{"formula": "wurtzite Al0.83Sc0.17N with Y on 2.08% of the cation sites", "case": "stress-free, one quasi-random Al39Sc8YN48 cell, uniform polarization reversal through the layered hexagonal structure", "xc": "DFT-PBEsol", "remark": "the same calculation in r2SCAN+rVV10 missed its lab check; real films switch at far lower fields", "ideal coercive field from the steepest point of the switching energy profile, forward [MV/cm]": 17.0, "homogeneous-switching coercive field from the path's steepest slope, backward [MV/cm]": 17.1}
{"formula": "vacancy-compensated Mg-doped Pca2₁ HfO₂, Mg on 3.12% of cation sites and vacancies on 1.56% of O sites", "case": "(111) film, +3% biaxial strain, Hf₃₁MgO₆₃ SQS cell, homogeneous polarization switching with polar and spacer layers interchanged", "xc": "DFT (LDA)", "remark": "the same calculation in r2SCAN+rVV10 missed its lab check; another path to the same state is lower; real films switch at far lower fields", "ideal coercive field from the steepest point of the switching energy profile, forward [MV/cm]": 16.2, "homogeneous-switching coercive field from the path's steepest slope, backward [MV/cm]": 13.9}
{"formula": "polar orthorhombic (Pca21) HfO2 with Lu on 12.5% of the cation sites and Nb on 12.5% of the cation sites", "case": "stress-free, one quasi-random Hf24Lu4Nb4O64 cell, uniform polarization reversal with the polar and spacer layers swapping roles", "xc": "DFT-PBEsol", "remark": "the same calculation in r2SCAN+rVV10 missed its lab check; another path to the same state is lower; real films switch at far lower fields", "ideal coercive field from the steepest point of the switching energy profile, forward [MV/cm]": 12.8, "homogeneous-switching coercive field from the path's steepest slope, backward [MV/cm]": 14.0}
{"formula": "vacancy-compensated Dy-doped Pca2₁ HfO₂, Dy on 6.25% of cation sites and vacancies on 1.56% of O sites", "case": "zero stress, single Hf₃₀Dy₂O₆₃ SQS, homogeneous polarization switching via the tetragonal phase", "xc": "r²SCAN+rVV10", "remark": "this method missed its lab check; the tetragonal structure is distorted; real films switch at far lower fields", "ideal coercive field from the steepest point of the switching energy profile, forward [MV/cm]": 16.5, "homogeneous-switching coercive field from the path's steepest slope, backward [MV/cm]": 12.6}
{"formula": "Y,Ta-codoped polar orthorhombic Hf₀.₅Zr₀.₅O₂ (Pca2₁) with 12.5% Y and 12.5% Ta on the cation sites", "case": "zero stress, single Hf₁₂Zr₁₂Y₄Ta₄O₆₄ SQS cell, homogeneous polarization switching with polar and spacer layers interchanged", "xc": "DFT-r2SCAN", "remark": "the same calculation in r2SCAN+rVV10 missed its lab check; another path to the same state is lower; real films switch at far lower fields", "ideal coercive field from the steepest point of the switching energy profile, forward [MV/cm]": 8.6, "homogeneous-switching coercive field from the path's steepest slope, backward [MV/cm]": 11.4}
{"formula": "vacancy-compensated Ca-doped Pca2₁ Hf₀.₅Zr₀.₅O₂, Ca on 3.12% of cation sites and vacancies on 1.56% of O sites", "case": "(001) film, +1% biaxial strain, Zr₁₆Hf₁₅CaO₆₃ SQS cell, homogeneous polarization switching with polar and spacer layers interchanged", "xc": "DFT-r2SCAN", "remark": "the same calculation in r2SCAN+rVV10 missed its lab check; real films switch at far lower fields", "ideal coercive field from the steepest point of the switching energy profile, forward [MV/cm]": 22.6, "homogeneous-switching coercive field from the path's steepest slope, backward [MV/cm]": 20.6}
{"formula": "polar orthorhombic (space group No. 29) ZrO₂ with Sn on 6.25% of cation sites and uncompensated V_O on 3.12% of the O sublattice", "case": "zero stress, single Zr₃₀Sn₂O₆₂ SQS cell, homogeneous polarization switching with polar and spacer layers interchanged", "xc": "DFT-r2SCAN", "remark": "the same calculation in r2SCAN+rVV10 missed its lab check; real films switch at far lower fields", "ideal coercive field from the steepest point of the switching energy profile, forward [MV/cm]": 8.0, "homogeneous-switching coercive field from the path's steepest slope, backward [MV/cm]": 3.5}
{"formula": "vacancy-compensated Ca-doped Pca2₁ ZrO₂, Ca on 3.12% of cation sites and vacancies on 1.56% of O sites", "case": "(001) epitaxial film, biaxial strain of -3%, alloy modelled by one Zr₃₁CaO₆₃ SQS, spatially uniform switching by oxygen transit through the metal planes, via Pbcm", "xc": "DFT (LDA)", "remark": "the same calculation in r2SCAN+rVV10 missed its lab check; real films switch at far lower fields", "ideal coercive field from the steepest point of the switching energy profile, forward [MV/cm]": 17.2, "homogeneous-switching coercive field from the path's steepest slope, backward [MV/cm]": 18.4}
{"formula": "Ce-substituted Pca2₁ ZrO₂, 6.25% of cation sites", "case": "(111) film, 0% biaxial strain, Zr₃₀Ce₂O₆₄ SQS cell, homogeneous polarization switching with polar and spacer layers interchanged", "xc": "r²SCAN+rVV10", "remark": "this method missed its lab check; real films switch at far lower fields", "ideal coercive field from the steepest point of the switching energy profile, forward [MV/cm]": 8.9, "homogeneous-switching coercive field from the path's steepest slope, backward [MV/cm]": 8.9}
{"formula": "ZrO₂:Ge in the polar orthorhombic phase at 6.25% cation substitution, the dopants filling adjacent (010) cation planes in turn", "case": "stress-free Zr₃₀Ge₂O₆₄ supercell, uniform polarization switching with interchange of the polar and nonpolar layers", "xc": "r²SCAN+rVV10", "remark": "this method missed its lab check; the path passes a structure below both polar states; real films switch at far lower fields", "ideal coercive field from the steepest point of the switching energy profile, forward [MV/cm]": 8.6, "homogeneous-switching coercive field from the path's steepest slope, backward [MV/cm]": 9.6}
{"formula": "wurtzite GaN with 16.7% Nd on the cation sublattice", "case": "zero stress, single Ga₄₀Nd₈N₄₈ SQS, homogeneous polarization switching via the nonpolar h-BN-like phase", "xc": "DFT (LDA)", "remark": "the same calculation in r2SCAN+rVV10 missed its lab check; real films switch at far lower fields", "ideal coercive field from the steepest point of the switching energy profile, forward [MV/cm]": 31.5, "homogeneous-switching coercive field from the path's steepest slope, backward [MV/cm]": 31.3}
{"formula": "wurtzite AlN with Mg on 8.33% of the cation sites and Ti on 8.33% of the cation sites", "case": "(0001) film at -3% biaxial strain, one quasi-random Al40Mg4Ti4N48 cell, uniform polarization reversal through the layered hexagonal structure", "xc": "DFT-PBEsol", "remark": "the same calculation in r2SCAN+rVV10 missed its lab check; real films switch at far lower fields", "ideal coercive field from the steepest point of the switching energy profile, forward [MV/cm]": 41.4, "homogeneous-switching coercive field from the path's steepest slope, backward [MV/cm]": 40.3}
{"formula": "vacancy-compensated Sc-doped Pca2₁ HfO₂, Sc on 6.25% of cation sites and vacancies on 1.56% of O sites", "case": "ε = -3% (biaxial), (001) film, Hf₃₀Sc₂O₆₃ SQS supercell, uniform P reversal along the tetragonal-mediated path", "xc": "DFT-r2SCAN", "remark": "the same calculation in r2SCAN+rVV10 missed its lab check; real films switch at far lower fields", "ideal coercive field from the steepest point of the switching energy profile, forward [MV/cm]": 16.7, "homogeneous-switching coercive field from the path's steepest slope, backward [MV/cm]": 16.0}
{"formula": "wz-GaN", "case": "-2% biaxially strained (0001) film, concerted polarization flip through the flat-layered hexagonal structure", "xc": "DFT (LDA)", "remark": "the same calculation in r2SCAN+rVV10 missed its lab check; real films switch at far lower fields", "ideal coercive field from the steepest point of the switching energy profile, forward [MV/cm]": 55.9, "homogeneous-switching coercive field from the path's steepest slope, backward [MV/cm]": 55.9}
{"formula": "Ce-substituted Pca2₁ Hf₀.₅Zr₀.₅O₂, 6.25% of cation sites", "case": "(001) film, -3% biaxial strain, Hf₁₅Zr₁₅Ce₂O₆₄ SQS cell, homogeneous polarization switching with polar and spacer layers interchanged", "xc": "DFT-r2SCAN", "remark": "the same calculation in r2SCAN+rVV10 missed its lab check; real films switch at far lower fields", "ideal coercive field from the steepest point of the switching energy profile, forward [MV/cm]": 13.2, "homogeneous-switching coercive field from the path's steepest slope, backward [MV/cm]": 13.1}
{"formula": "Y,Ta-codoped polar orthorhombic ZrO₂ (Pca2₁) with 6.25% Y and 6.25% Ta on the cation sites", "case": "(001) epitaxial film, biaxial strain of 0%, alloy modelled by one Zr₂₈Y₂Ta₂O₆₄ SQS, spatially uniform switching by oxygen transit through the metal planes, via Pbcm", "xc": "r²SCAN+rVV10", "remark": "this method missed its lab check; real films switch at far lower fields", "ideal coercive field from the steepest point of the switching energy profile, forward [MV/cm]": 14.0, "homogeneous-switching coercive field from the path's steepest slope, backward [MV/cm]": 14.2}